HSE06 ΔSCF on r²SCAN+rVV10 geometries run on hydroxylated monoclinic HfO2(-111), with 2.3 terminal OH and 2.3 bridging OH per nm², Si atom (bonded to H and 3 C) of intact adsorbed SiHMe3, coverage 0.76 per nm² (remark: not checked against measurements) finished: core-level Si 2p3/2 binding-energy shift (relative to Si bonded to H and 3 C in gaseous SiHMe3) = -0.16 eV